amorphous InGaZnO4 of low density (5.53 g/cm³), O atom (bonded to 1 In, 1 Ga and 1 Zn at 1.85 to 2.14 Å), defect-free, quenched sample 3
functional: LAK on r2SCAN geometries
remark: such values missed their lab check; a learned potential made the glass
¹⁷O quadrupole coupling C_Q (eQV_zz/h): 4.90 MHz